{"formula": "Ta₃Nb₂W₅", "sg": "P2/m", "case": "(1 1 0)-oriented surface, 4.7 Å thick film", "xc": "optPBE-vdW", "density of electronic states g(E) within roughly 0.2 eV on either side of the Fermi level [states/eV per atom]": 1.001}